* delafossite AgScO2 (space group R-3m): r2SCAN density 5.57 g/cm³, energy above competing phases -32 meV/atom, cohesive energy 5.64 eV/atom
* Ba2Sr2Tl intermetallic (space group I4/mmm): r2SCAN density 4.21 g/cm³, cohesive energy 2.17 eV/atom, states at Fermi level 0.87 per eV per atom
* silver niobium oxide (space group R3c): r2SCAN density 6.73 g/cm³, energy above competing phases 15 meV/atom, cohesive energy 5.64 eV/atom [expt.: AgNbO3 (phase not stated): density 6.8 g/cm³ (theoretical (X-ray) density)]
* PbLa2SbTe2 (space group P-4m2): r2SCAN density 7.41 g/cm³, cohesive energy 4.33 eV/atom, states at Fermi level 0.507 per eV per atom